Relaxed structures from a DFT study of the reaction Ge-Ge + H2S → Ge-SH + H-Ge of one molecule with one Ge-Ge bond in amorphous GeSe

They can include metastable forms, forms that only their symmetry keeps from distorting, and reference structures, such as a clean host or a free molecule. Many lattices were held, and may come from another functional. Learned potentials proposed many of the starting structures, and made any amorphous part.

A cell of the film after the reaction (52 Ge, 2 H, 1 S and 52 Se atoms), relaxed in r2SCAN+rVV10:
107
Lattice="14.1155 0.3093 -0.1191 0.3107 13.9028 0.3472 -0.1155 0.3459 13.9422" pbc="T T T"
Se 11.077 13.926 0.5
Ge 12.838 8.275 0.641
Ge 9.539 7.082 0.691
Se 4.177 5.223 0.823
Ge 10.936 2.303 0.881
Se 0.474 11.033 0.902
Se 6.608 0.818 1.119
Se 11.689 6.184 1.076
Se 0.934 7.291 1.296
Ge 5.343 11.742 1.445
Se 9.418 9.262 1.677
Ge 13.212 2.484 1.848
Ge 7.081 3.373 1.93
Se 7.775 6.004 1.953
Ge 3.934 9.758 2.001
Ge 1.714 13.646 2.011
Se 2.969 1.646 2.312
Ge 1.477 9.383 2.382
Ge 11.647 9.501 2.421
Ge 9.786 12.757 2.397
Se 0.318 4.166 2.522
Ge 9.4 2.704 2.707
Se 5.209 7.947 2.905
Se 11.84 11.649 3.33
Ge 6.647 13.032 3.264
Se 13.506 0.774 3.514
Se 9.831 0.653 3.829
Ge 5.379 2.862 3.78
Se 10.741 4.292 3.921
Se 2.942 12.105 3.925
Ge 2.019 3.059 4.156
Se 12.412 8.082 4.339
Ge 4.499 14.081 4.271
Se 3.911 4.65 4.357
Se 7.992 10.124 4.533
Ge 0.513 8.85 4.629
Ge 6.033 8.759 4.972
Se 7.272 3.465 5.178
Se 2.036 7.169 5.224
Ge 13.997 2.252 5.475
Ge 11.521 3.055 5.843
Se 9.381 7.065 5.789
Ge 7.848 0.962 5.878
Se 3.432 1.088 6.058
Ge 10.937 9.325 6.089
Se 0.225 10.64 6.139
Ge 2.455 11.465 6.184
Ge 4.495 10.074 6.38
Ge 6.977 6.947 6.49
Ge 7.922 10.927 6.767
Se 5.803 12.007 6.947
Ge 6.075 4.579 7.015
Se 9.645 12.554 7.239
Se 9.687 2.2 7.334
Se 12.282 4.963 7.277
Se 14.292 14.245 7.53
Se 1.922 4.117 7.569
Ge 1.427 6.597 7.614
H 4.58 9.291 7.7
Ge 10.128 6.003 7.833
Ge 2.669 13.326 7.916
Ge 8.443 4.205 8.018
Se 12.396 8.791 8.01
S 3.796 6.928 8.126
Se 6.497 0.695 8.211
Ge 8.526 9.431 8.658
Se 6.863 7.745 8.791
Ge 2.592 8.953 9.064
H 3.881 6.14 9.224
Ge 10.523 8.019 9.231
Ge 13.824 1.633 9.323
Ge 8.491 13.089 9.323
Ge 12.213 3.622 9.602
Ge 5.608 2.663 9.69
Se 0.391 10.84 9.719
Ge 1.875 3.842 9.89
Se 2.003 1.52 10.207
Ge 11.99 12.419 10.234
Se 4.21 10.639 10.258
Se 7.747 4.054 10.363
Se 8.039 11.005 10.416
Se 13.95 4.989 10.731
Se 10.007 14.265 10.694
Ge 2.309 12.151 10.758
Se 1.872 7.561 10.982
Se 3.849 4.608 11.088
Se 5.64 0.856 11.391
Se 13.406 14.088 11.398
Ge 11.061 7.066 11.477
Ge 0.4 9.289 11.542
Ge 12.226 9.196 12.225
Ge 5.562 9.605 12.239
Ge 8.641 2.812 12.268
Se 8.846 7.705 12.35
Se 11.466 11.398 12.465
Se 10.671 3.94 12.826
Ge 8.671 14.169 12.919
Ge 1.791 10.846 12.973
Ge 3.196 3.868 13.347
Ge 4.612 1.611 13.444
Se 6.747 3.97 13.436
Ge 0.643 4.25 13.699
Ge 6.18 6.462 13.75
Se 3.493 9.201 13.679
Se 6.693 11.27 13.722
Se 0.075 1.817 13.86
Se 3.582 13.413 14.108

A cell of the film with the gas or its products, at a minimum along the reaction's path (52 Ge, 2 H, 1 S and 52 Se atoms), relaxed in r2SCAN+rVV10:
107
Lattice="14.1155 0.3093 -0.1191 0.3107 13.9028 0.3472 -0.1155 0.3459 13.9422" pbc="T T T"
Se 10.969 13.66 0.438
Ge 12.989 8.159 0.588
Ge 10.994 2.027 0.813
Ge 9.608 7.06 0.769
Se 0.466 10.749 0.913
Se 4.276 5.064 0.977
Se 6.795 0.661 1.126
Se 11.741 6.106 1.101
Ge 5.488 11.474 1.512
Ge 13.293 2.011 1.673
Se 0.933 7.096 1.702
Ge 7.268 3.543 1.966
Se 7.71 6.059 1.963
Se 9.473 9.131 1.966
Ge 3.971 9.561 2.108
Se 0.311 3.715 2.212
Ge 1.866 13.293 2.17
Ge 11.76 9.446 2.366
Ge 9.783 12.594 2.447
Se 2.956 1.443 2.45
Ge 1.529 9.287 2.496
Ge 9.499 2.609 2.626
Ge 6.904 12.801 3.203
Se 4.879 7.695 3.296
Se 11.89 11.601 3.31
Se 13.573 0.466 3.493
Ge 5.507 2.781 3.644
Se 9.713 0.565 3.823
Se 10.707 4.184 3.938
Se 3.281 11.887 4.103
Ge 4.808 13.997 4.194
Se 12.518 8.212 4.414
Se 3.867 4.4 4.463
H 1.232 5.716 4.494
Ge 2.327 2.53 4.616
H 13.401 6.007 4.63
Se 7.482 9.972 4.723
Ge 0.554 9.139 4.797
Ge 13.904 2.296 5.151
Se 7.257 3.398 5.219
S 0.358 5.095 5.323
Ge 5.61 8.59 5.38
Ge 11.329 2.7 5.779
Se 9.167 6.999 5.861
Se 14.195 11.388 5.919
Ge 7.687 0.91 6.002
Se 2.183 7.841 5.966
Ge 10.752 9.291 6.028
Se 3.84 1.039 6.064
Ge 2.385 11.672 6.3
Ge 6.771 6.784 6.688
Ge 4.023 9.911 6.898
Ge 7.692 10.746 6.95
Ge 5.941 4.387 7.047
Se 0.073 0.332 7.207
Se 12.067 4.717 7.206
Se 9.455 12.37 7.22
Se 9.504 2.082 7.438
Se 5.608 11.733 7.447
Ge 0.763 6.439 7.552
Se 2.613 4.758 7.791
Ge 9.992 5.846 7.821
Se 12.131 8.858 8.023
Ge 2.785 13.53 7.978
Ge 8.294 4.078 8.083
Se 6.463 0.601 8.364
Ge 8.317 9.204 8.803
Se 6.471 7.663 8.947
Ge 13.834 1.758 9.292
Ge 10.377 7.823 9.269
Ge 3.244 9.594 9.298
Ge 8.463 12.94 9.364
Ge 12.231 3.767 9.643
Se 1.113 10.857 9.612
Ge 5.515 2.666 9.845
Ge 1.976 4.123 9.96
Ge 11.942 12.277 10.091
Se 1.955 1.79 10.248
Se 2.338 7.628 10.334
Se 7.716 4.018 10.447
Se 13.954 5.333 10.466
Se 8.218 10.857 10.551
Se 10.106 14.034 10.68
Se 4.55 11.028 10.765
Se 13.597 13.866 11.119
Se 3.94 4.591 11.326
Ge 2.427 12.418 11.317
Ge 0.721 9.117 11.386
Se 5.564 0.794 11.456
Ge 11.03 6.884 11.503
Ge 12.49 8.933 12.014
Ge 8.651 2.658 12.261
Se 11.813 11.187 12.326
Se 8.916 7.74 12.447
Ge 5.602 9.319 12.354
Se 10.742 3.705 12.794
Ge 8.644 13.991 12.934
Ge 1.868 10.588 13.015
Ge 3.275 3.682 13.528
Se 6.818 3.834 13.501
Ge 4.709 1.447 13.604
Ge 0.685 3.785 13.675
Ge 6.146 6.332 13.706
Se 0.265 1.288 13.8
Se 3.517 8.931 13.785
Se 6.833 10.822 13.9
Se 3.753 13.194 14.213

A cell of the film with the gas or its products, at a minimum along the reaction's path (52 Ge, 2 H, 1 S and 52 Se atoms), relaxed in r2SCAN+rVV10:
107
Lattice="14.1155 0.3093 -0.1191 0.3107 13.9028 0.3472 -0.1155 0.3459 13.9422" pbc="T T T"
Se 3.863 12.832 0.374
Se 10.897 13.585 0.475
Ge 12.916 8.197 0.561
Ge 11.05 1.944 0.78
Ge 9.552 7.095 0.769
Se 4.169 4.95 0.975
Se 11.686 6.119 1.01
Se 0.534 10.783 1.035
Se 6.843 0.622 1.149
Se 0.923 7.098 1.437
Se 0.287 3.721 1.519
Ge 5.498 11.431 1.546
Ge 13.368 1.945 1.564
Ge 7.394 3.571 1.949
Se 7.651 6.071 1.986
Se 9.455 9.17 1.974
Ge 3.936 9.577 2.228
Ge 11.753 9.425 2.427
Ge 1.978 13.198 2.395
Se 2.927 1.523 2.486
Ge 1.51 9.159 2.508
Ge 9.768 12.566 2.527
Ge 9.611 2.601 2.618
Ge 6.901 12.746 3.241
Se 11.902 11.602 3.342
Se 4.825 7.661 3.366
Se 13.642 0.701 3.593
Ge 5.635 2.984 3.636
Ge 4.814 0.557 3.761
H 13.317 5.195 3.811
Se 9.757 0.583 3.851
Se 10.735 4.231 3.923
Se 3.474 11.714 4.088
S 0.429 5.194 4.4
Se 12.475 8.137 4.443
Se 3.945 4.465 4.484
Ge 2.453 2.567 4.715
Se 7.444 9.938 4.746
Ge 0.552 9.004 4.831
Ge 14.07 2.532 5.245
Se 7.339 3.464 5.25
Ge 5.581 8.552 5.431
H 14.08 5.646 5.538
Ge 11.43 2.79 5.797
Se 14.219 11.341 5.837
Se 9.133 7.011 5.883
Ge 7.768 0.937 6.013
Ge 10.74 9.308 5.991
Se 3.931 1.091 6.091
Se 2.086 7.698 6.074
Ge 2.401 11.637 6.192
Ge 6.759 6.778 6.753
Ge 3.998 9.892 6.906
Ge 7.665 10.743 6.961
Se 0.153 0.377 7.15
Ge 5.972 4.375 7.101
Se 12.138 4.873 7.18
Se 9.431 12.374 7.22
Se 9.579 2.117 7.455
Se 5.583 11.697 7.501
Se 2.404 4.858 7.778
Ge 10.014 5.889 7.836
Ge 2.834 13.477 7.89
Se 12.094 8.938 8.034
Ge 8.343 4.09 8.122
Ge 0.844 6.791 8.204
Se 6.471 0.595 8.337
Ge 8.301 9.218 8.819
Se 6.468 7.669 9.006
Ge 13.866 1.809 9.198
Ge 10.36 7.865 9.28
Ge 3.235 9.653 9.322
Ge 8.453 12.941 9.376
Ge 12.284 3.847 9.571
Se 1.083 10.877 9.666
Ge 5.533 2.605 9.839
Ge 2.015 4.106 9.955
Ge 11.927 12.35 10.034
Se 1.979 1.777 10.22
Se 2.355 7.644 10.382
Se 7.713 3.981 10.471
Se 14.014 5.397 10.495
Se 8.216 10.868 10.57
Se 10.063 14.057 10.701
Se 4.518 11.075 10.811
Se 13.56 13.963 11.04
Se 3.975 4.591 11.305
Ge 0.668 9.143 11.447
Ge 2.387 12.428 11.408
Se 5.569 0.721 11.459
Ge 10.976 6.912 11.517
Ge 12.409 8.984 12.011
Ge 8.654 2.62 12.273
Se 11.924 11.287 12.289
Se 8.836 7.733 12.448
Ge 5.604 9.354 12.369
Se 10.781 3.611 12.752
Ge 8.569 13.961 12.953
Ge 1.857 10.578 13.089
Ge 0.693 3.215 13.16
Ge 3.262 3.565 13.452
Se 6.823 3.828 13.529
Ge 4.751 1.398 13.619
Ge 6.01 6.301 13.74
Se 3.556 8.963 13.802
Se 0.274 0.832 13.865
Se 6.855 10.85 13.908

A cell of the film with the gas or its products, at a minimum along the reaction's path (52 Ge, 2 H, 1 S and 52 Se atoms), relaxed in r2SCAN+rVV10:
107
Lattice="14.1155 0.3093 -0.1191 0.3107 13.9028 0.3472 -0.1155 0.3459 13.9422" pbc="T T T"
Ge 12.878 8.282 0.493
Se 11.08 13.709 0.483
Ge 9.531 7.099 0.656
Ge 11.016 2.099 0.786
Se 11.681 6.176 0.941
Se 0.376 10.92 0.96
Se 4.282 5.059 1.055
Se 6.772 0.704 1.181
Se 0.891 7.215 1.397
Ge 5.423 11.572 1.589
Ge 13.29 2.168 1.693
Ge 7.232 3.599 1.926
Se 7.684 6.102 1.922
Se 9.393 9.153 1.873
Ge 1.916 13.487 1.957
Ge 3.888 9.665 2.107
Se 0.267 3.905 2.314
Se 3.01 1.549 2.369
Ge 1.422 9.333 2.43
Ge 11.668 9.375 2.385
Ge 9.749 12.631 2.43
Ge 9.471 2.666 2.565
Se 4.878 7.794 3.199
Ge 6.725 12.944 3.34
Se 11.746 11.488 3.416
Ge 5.541 2.783 3.631
Se 13.733 14.251 3.649
Se 9.779 0.64 3.787
Se 10.765 4.303 3.79
Se 3.051 11.934 4.04
Se 12.428 7.982 4.319
Ge 4.52 13.982 4.259
Ge 2.144 3.088 4.382
Se 4.181 4.6 4.566
Ge 0.446 8.92 4.684
Se 7.364 9.977 4.706
H 0.373 2.391 4.957
Ge 13.311 1.768 5.223
Se 7.384 3.377 5.162
Se 2.078 7.42 5.432
Ge 5.52 8.554 5.368
Ge 7.81 0.914 5.76
Ge 11.302 3.134 5.773
Se 8.945 6.965 5.835
Ge 10.701 9.207 5.884
Se 3.507 1.137 6.014
Se 14.13 11.09 5.968
Ge 2.265 11.54 6.25
S 0.953 4.117 6.654
Ge 6.597 6.721 6.716
Ge 5.645 4.248 6.834
Ge 4.002 9.907 6.928
Ge 7.604 10.76 6.916
H 2.184 3.753 7.061
Se 12.057 5.048 7.096
Se 9.431 12.315 7.17
Se 9.762 2.039 7.27
Se 5.492 11.777 7.392
Ge 1.076 6.389 7.501
Se 14.181 14.333 7.488
Ge 9.84 5.855 7.79
Ge 8.251 3.947 7.936
Se 12.06 8.821 7.906
Ge 2.612 13.483 7.854
Se 6.521 0.668 8.23
Se 3.378 5.747 8.308
Ge 8.218 9.237 8.764
Se 6.381 7.705 8.954
Ge 13.9 1.949 9.152
Ge 10.285 7.873 9.178
Ge 8.452 12.966 9.299
Ge 3.196 9.656 9.389
Ge 12.364 3.982 9.556
Se 2.168 1.968 9.671
Se 1.062 10.939 9.653
Ge 5.662 2.572 9.807
Ge 2.267 4.332 9.903
Ge 12.008 12.505 10.054
Se 7.841 3.911 10.367
Se 0.055 5.109 10.512
Se 8.15 10.91 10.512
Se 10.055 14.156 10.602
Se 2.361 7.807 10.662
Se 4.512 11.192 10.751
Se 13.631 14.158 11.098
Ge 2.376 12.569 11.301
Ge 11.001 7.004 11.41
Se 5.688 0.75 11.477
Se 4.048 4.615 11.47
Ge 0.647 9.283 11.489
Ge 12.382 9.109 11.948
Ge 8.698 2.673 12.264
Se 8.825 7.734 12.336
Se 11.767 11.389 12.256
Ge 5.566 9.518 12.379
Se 10.778 3.743 12.747
Ge 8.713 14.011 12.925
Ge 1.768 10.793 13.057
Se 6.847 3.88 13.46
Ge 4.766 1.504 13.591
Ge 3.293 3.693 13.582
Ge 0.732 3.999 13.743
Ge 6.075 6.368 13.695
Se 0.24 1.503 13.777
Se 3.474 9.127 13.766
Se 6.797 11.007 13.947
Se 3.752 13.276 14.155

A cell of the film after the reaction (52 Ge, 2 H, 1 S and 52 Se atoms), relaxed in r2SCAN+rVV10:
107
Lattice="14.1155 0.3093 -0.1191 0.3107 13.9028 0.3472 -0.1155 0.3459 13.9422" pbc="T T T"
Se 11.021 13.675 0.499
Ge 12.974 8.2 0.614
Ge 9.569 7.107 0.784
Ge 11.03 2.046 0.867
Se 4.297 5.001 0.888
Se 0.456 10.817 0.91
Se 6.792 0.692 1.132
Se 11.706 6.132 1.062
Ge 5.469 11.564 1.587
Se 0.964 7.168 1.653
Ge 13.336 2.118 1.773
Ge 7.15 3.445 1.9
Se 7.67 6.043 1.882
Se 0.4 3.857 1.957
Ge 2.053 13.382 2.047
Se 9.47 9.125 2.067
Ge 3.965 9.638 2.127
Se 3.112 1.501 2.293
Ge 11.763 9.446 2.437
Ge 1.515 9.358 2.49
Ge 9.781 12.611 2.496
Ge 9.452 2.64 2.618
Se 4.944 7.784 3.248
Ge 6.756 12.968 3.334
Se 11.9 11.613 3.357
Se 13.708 0.586 3.64
Ge 5.435 2.819 3.715
Se 9.827 0.626 3.844
Se 10.837 4.237 3.819
H 0.785 5.962 4.143
Ge 1.987 3.122 4.22
Se 3.283 11.905 4.176
Ge 4.606 14.074 4.32
Se 3.975 4.591 4.394
Se 12.546 8.149 4.429
Se 7.455 10.031 4.727
Ge 0.553 9.127 4.777
S 0.305 5.062 5.026
Se 7.322 3.481 5.147
Ge 5.6 8.626 5.377
Ge 13.411 1.87 5.631
Ge 7.754 0.94 5.775
Ge 11.283 3.098 5.837
Se 2.226 7.816 5.829
H 0.41 2.615 5.889
Se 9.147 7.044 5.851
Se 14.182 11.353 5.945
Ge 10.817 9.319 6.01
Se 3.523 1.19 6.08
Ge 2.354 11.675 6.351
Ge 6.761 6.816 6.689
Ge 4.019 9.929 6.934
Ge 7.662 10.801 6.942
Ge 5.972 4.379 7.017
Ge 0.721 6.224 7.115
Se 9.453 12.402 7.163
Se 9.647 2.075 7.288
Se 12.102 4.891 7.262
Se 5.575 11.786 7.451
Se 2.54 4.556 7.667
Ge 9.959 5.942 7.838
Se 14.163 14.252 7.77
Ge 8.35 4.084 8.021
Se 12.16 8.846 8.028
Ge 2.737 13.577 7.991
Se 6.552 0.688 8.228
Ge 8.306 9.273 8.793
Se 6.489 7.699 8.955
Ge 10.372 7.916 9.291
Ge 8.48 12.998 9.307
Ge 3.281 9.583 9.359
Ge 13.676 1.735 9.53
Se 1.114 10.802 9.635
Ge 5.589 2.582 9.786
Ge 12.167 3.884 9.759
Ge 1.925 4.14 9.875
Ge 11.939 12.252 10.149
Se 1.817 1.828 10.37
Se 7.82 3.927 10.377
Se 13.935 5.454 10.387
Se 2.473 7.65 10.518
Se 8.197 10.943 10.527
Se 10.132 14.08 10.631
Se 4.569 11.095 10.776
Se 3.924 4.583 11.212
Ge 2.412 12.413 11.301
Se 13.523 13.802 11.329
Se 5.651 0.731 11.425
Ge 0.747 9.1 11.437
Ge 10.975 6.902 11.513
Ge 12.494 8.913 12.038
Ge 8.738 2.648 12.257
Se 11.686 11.125 12.346
Ge 5.654 9.445 12.417
Se 8.914 7.866 12.465
Se 10.826 3.703 12.818
Ge 8.714 13.997 12.909
Ge 1.858 10.619 13.033
Ge 0.714 3.618 13.447
Ge 3.299 3.66 13.393
Se 6.865 3.83 13.398
Ge 4.745 1.47 13.552
Ge 6.161 6.322 13.616
Se 3.558 9.012 13.814
Se 0.204 1.188 13.907
Se 6.858 10.958 13.981
Se 3.762 13.211 14.135

A cell of the film after the gas was taken out (52 Ge and 52 Se atoms), relaxed in r2SCAN+rVV10:
104
Lattice="14.1155 0.3093 -0.1191 0.3107 13.9028 0.3472 -0.1155 0.3459 13.9422" pbc="T T T"
Se 3.826 12.833 0.31
Ge 12.974 8.158 0.54
Se 10.992 13.662 0.475
Ge 9.608 7.046 0.732
Ge 11.021 2.038 0.841
Se 0.496 10.732 0.929
Se 4.297 5.077 0.983
Se 11.737 6.094 1.039
Se 6.774 0.642 1.139
Se 0.94 7.064 1.533
Ge 5.46 11.438 1.5
Ge 13.317 2.118 1.728
Se 9.477 9.115 1.931
Ge 7.307 3.524 1.965
Se 7.713 6.038 1.968
Ge 3.935 9.532 2.117
Ge 1.862 13.269 2.306
Se 0.236 3.841 2.408
Ge 11.771 9.367 2.386
Se 2.946 1.475 2.462
Ge 1.51 9.2 2.485
Ge 9.795 12.564 2.461
Ge 9.518 2.582 2.653
Ge 6.888 12.741 3.194
Se 4.828 7.651 3.322
Se 11.892 11.534 3.332
Se 13.621 0.624 3.593
Ge 5.548 2.928 3.668
Ge 4.759 0.457 3.803
Se 9.731 0.537 3.839
Se 10.656 4.221 3.926
Se 3.263 11.824 3.977
Se 12.515 8.002 4.357
Se 3.834 4.432 4.451
Ge 2.382 2.521 4.649
Se 7.457 9.926 4.72
Ge 0.519 8.934 4.79
Ge 14 2.543 5.151
Se 7.253 3.448 5.268
Ge 5.588 8.537 5.386
Ge 11.386 2.787 5.773
Se 9.132 6.98 5.859
Se 1.986 7.469 5.927
Ge 10.771 9.233 5.894
Se 14.168 11.213 5.891
Ge 7.719 0.919 6.025
Se 3.855 1.058 6.097
Ge 2.325 11.621 6.137
Ge 6.754 6.771 6.738
Ge 4.02 9.929 6.829
Ge 7.671 10.726 6.939
Se 0.084 0.421 7.123
Ge 5.948 4.388 7.142
Se 12.17 4.843 7.161
Se 9.432 12.361 7.2
Se 9.546 2.11 7.435
Se 5.568 11.722 7.402
Se 2.347 4.724 7.774
Ge 10.04 5.861 7.805
Ge 2.735 13.449 7.866
Ge 0.782 6.658 8.027
Se 12.08 8.948 7.983
Ge 8.336 4.095 8.12
Se 6.47 0.573 8.357
Ge 8.301 9.205 8.804
Se 6.448 7.682 8.981
Ge 13.896 1.765 9.238
Ge 10.371 7.851 9.232
Ge 3.233 9.62 9.234
Ge 8.476 12.927 9.365
Ge 12.278 3.77 9.576
Se 1.086 10.849 9.598
Ge 5.528 2.622 9.86
Ge 1.996 4.034 9.987
Ge 11.967 12.325 10.063
Se 2.037 1.702 10.195
Se 2.327 7.61 10.247
Se 7.72 3.991 10.475
Se 14.004 5.203 10.642
Se 8.221 10.856 10.553
Se 4.527 11.007 10.739
Se 10.102 14.049 10.681
Se 13.619 13.907 11.097
Se 3.951 4.6 11.311
Ge 2.401 12.396 11.327
Ge 0.689 9.105 11.365
Se 5.581 0.758 11.483
Ge 11.012 6.892 11.459
Ge 12.448 8.946 11.981
Ge 8.661 2.643 12.29
Ge 5.612 9.311 12.337
Se 11.865 11.224 12.293
Se 8.888 7.715 12.416
Se 10.739 3.699 12.808
Ge 8.666 13.981 12.949
Ge 1.867 10.547 13.013
Ge 3.262 3.719 13.526
Se 6.806 3.82 13.523
Ge 4.674 1.424 13.613
Ge 6.158 6.329 13.712
Se 3.534 8.903 13.747
Se 0.259 1.534 13.805
Ge 0.693 4.009 13.844
Se 6.826 10.832 13.876

A cell of the film with the gas or its products, at a minimum along the reaction's path (52 Ge, 2 H, 1 S and 52 Se atoms), relaxed in r2SCAN+rVV10:
107
Lattice="14.1155 0.3093 -0.1191 0.3107 13.9028 0.3472 -0.1155 0.3459 13.9422" pbc="T T T"
Se 11.089 13.684 0.394
Se 4.403 5.005 0.566
Ge 12.942 8.233 0.557
Ge 10.901 2.086 0.713
Ge 9.526 7.152 0.66
Se 0.384 10.772 0.831
Se 6.8 0.623 1.021
Ge 1.61 3.496 1.001
Se 11.629 6.176 1.007
Ge 5.407 11.468 1.429
Se 7.567 6.107 1.671
Ge 13.092 2.23 1.79
Ge 7.103 3.556 1.759
Se 0.823 7.19 1.833
Se 9.393 9.187 1.914
Ge 3.877 9.566 2.057
Ge 1.655 13.456 2.124
Ge 9.797 12.626 2.343
Se 2.978 1.409 2.415
Ge 11.683 9.429 2.361
Ge 9.325 2.682 2.455
Ge 1.433 9.401 2.509
Se 13.882 4.224 2.757
Ge 6.891 12.771 3.093
Se 4.753 7.669 3.229
Se 11.837 11.581 3.325
Se 13.596 0.621 3.523
Ge 5.437 2.751 3.525
Se 9.716 0.653 3.658
Se 10.339 4.349 3.802
Se 3.059 11.939 3.985
Se 3.783 4.417 4.205
Ge 4.74 13.842 4.203
Se 12.433 8.086 4.341
Ge 2.376 2.523 4.593
Se 7.336 9.915 4.635
Ge 0.407 9.075 4.759
Ge 13.991 2.583 5.061
Se 7.145 3.431 5.127
Ge 5.5 8.502 5.326
Ge 11.295 2.849 5.463
Se 1.938 7.532 5.688
Ge 7.722 0.945 5.777
Se 9.052 7.046 5.794
Ge 10.714 9.296 5.885
Se 3.801 0.994 6.029
Se 14.088 11.277 5.972
Ge 2.263 11.624 6.222
Ge 6.688 6.745 6.689
Ge 3.968 9.907 6.797
Se 12.108 4.836 6.905
Ge 7.623 10.693 6.854
Se 9.412 12.307 7.042
Se -0.015 0.306 7.135
Ge 5.941 4.327 7.07
Se 9.577 2.071 7.194
Se 5.52 11.709 7.342
Se 2.347 4.772 7.434
Ge 10.018 5.857 7.664
Ge 0.766 6.678 7.75
Ge 8.366 4.042 7.924
Se 12.056 8.928 7.941
Ge 2.644 13.477 7.926
Se 6.521 0.545 8.155
Ge 8.275 9.176 8.723
Se 6.401 7.672 8.928
Ge 13.839 1.71 9.181
Ge 10.353 7.805 9.171
Ge 3.188 9.634 9.209
Ge 8.518 12.9 9.215
Ge 12.187 3.699 9.288
Ge 2.011 4.057 9.64
Se 1.087 10.926 9.569
Ge 5.634 2.452 9.665
Se 2.003 1.756 10.034
Se 13.922 5.228 10.092
Ge 12.076 12.346 10.058
Se 2.226 7.639 10.195
Se 7.791 3.857 10.276
Se 8.203 10.864 10.443
Se 10.155 14.053 10.496
Se 4.529 10.978 10.718
Se 3.966 4.7 10.903
Se 13.616 13.978 11.194
Se 5.733 0.597 11.317
Ge 0.637 9.172 11.29
Ge 11.01 6.906 11.439
Ge 2.482 12.439 11.369
Ge 12.436 8.973 11.958
Ge 8.772 2.575 12.115
H 0.121 4.856 12.292
Se 8.925 7.875 12.32
Ge 5.512 9.255 12.336
Se 11.752 11.224 12.255
Se 10.86 3.634 12.598
Ge 8.78 13.926 12.782
H 1.552 6.067 12.945
Ge 1.811 10.572 12.967
Ge 3.34 3.629 13.062
Se 6.912 3.746 13.281
Ge 6.264 6.263 13.299
Ge 4.784 1.378 13.395
S 0.37 5.619 13.427
Se 3.411 8.884 13.756
Se 6.752 10.777 13.838
Se 0.263 1.875 13.939
Se 3.691 13.211 14.126

A cell of the film with the gas or its products, at a minimum along the reaction's path (52 Ge, 2 H, 1 S and 52 Se atoms), relaxed in r2SCAN+rVV10:
107
Lattice="14.1155 0.3093 -0.1191 0.3107 13.9028 0.3472 -0.1155 0.3459 13.9422" pbc="T T T"
Se 11.062 13.643 0.447
Se 4.451 4.98 0.62
Ge 9.577 7.092 0.646
Ge 12.972 8.22 0.56
Ge 10.92 2.054 0.732
Se 0.419 10.717 0.845
Ge 1.558 3.559 0.879
Se 11.696 6.129 0.947
Se 6.846 0.6 1.026
Ge 5.467 11.418 1.42
Ge 13.134 2.244 1.743
Se 7.629 6.053 1.713
Ge 7.155 3.51 1.775
Se 0.783 7.136 1.923
Se 9.409 9.114 1.914
Ge 3.914 9.543 2.065
Ge 1.698 13.4 2.189
Se 2.892 1.517 2.353
Ge 11.691 9.39 2.378
Ge 9.768 12.608 2.393
Ge 9.371 2.649 2.49
Ge 1.473 9.353 2.523
Se 13.914 4.224 2.746
Ge 6.902 12.742 3.101
Se 4.779 7.634 3.229
Se 11.79 11.539 3.37
Se 13.597 0.625 3.488
Ge 5.449 2.866 3.536
Se 9.734 0.627 3.704
Ge 4.63 0.324 3.779
Se 10.382 4.332 3.813
Se 3.148 12.031 3.881
Se 3.776 4.469 4.215
Se 12.455 8.077 4.371
Ge 2.333 2.574 4.572
Se 7.375 9.886 4.618
Ge 0.439 9.07 4.785
Ge 13.959 2.556 5.069
Se 7.161 3.463 5.123
Ge 5.517 8.498 5.313
Ge 11.307 2.861 5.522
Ge 7.724 0.943 5.769
Se 9.051 7.005 5.81
Se 1.937 7.558 5.816
Ge 10.701 9.28 5.873
Se 14.115 11.317 5.923
Se 3.797 1.099 6.022
Ge 2.291 11.689 6.075
Ge 6.685 6.741 6.692
Ge 3.955 9.94 6.711
Ge 7.628 10.694 6.833
Se 12.116 4.835 6.965
Se 9.401 12.328 7.037
Se 0.007 0.305 7.122
Ge 5.936 4.327 7.082
Se 9.552 2.072 7.208
Se 5.53 11.717 7.286
Se 2.253 4.727 7.499
Ge 10.022 5.854 7.706
Ge 0.703 6.661 7.849
Ge 2.687 13.475 7.841
Se 12.046 8.968 7.938
Ge 8.356 4.045 7.963
Se 6.498 0.536 8.15
Ge 8.275 9.175 8.707
Se 6.401 7.677 8.924
Ge 3.171 9.668 9.119
Ge 13.869 1.685 9.189
Ge 10.361 7.829 9.182
Ge 8.504 12.899 9.218
Ge 12.206 3.649 9.354
Se 1.077 10.934 9.561
Ge 5.624 2.396 9.681
Ge 1.951 4.012 9.71
Se 2.042 1.699 10.028
Se 2.25 7.649 10.084
Ge 12.057 12.337 10.058
Se 7.766 3.811 10.3
Se 13.887 5.106 10.326
Se 8.204 10.855 10.433
Se 10.132 14.045 10.515
Se 4.519 10.965 10.664
Se 3.942 4.688 10.923
Se 13.619 13.947 11.192
Se 5.762 0.532 11.328
Ge 0.666 9.125 11.271
Ge 2.462 12.415 11.341
Ge 11.038 6.889 11.432
H 1.781 5.627 12.04
Ge 12.459 8.962 11.95
Ge 8.76 2.536 12.142
Se 8.94 7.833 12.321
Ge 5.544 9.246 12.278
Se 11.756 11.203 12.255
Se 10.847 3.581 12.608
Ge 8.741 13.893 12.802
S 0.983 6.115 13.015
Ge 1.833 10.538 12.953
Ge 3.399 3.593 13.099
Se 6.916 3.743 13.304
Ge 4.806 1.313 13.409
Ge 6.288 6.264 13.36
H 2.039 6.682 13.64
Se 3.469 8.893 13.75
Se 0.222 1.984 13.839
Se 6.796 10.744 13.799
Se 3.736 13.154 14.158
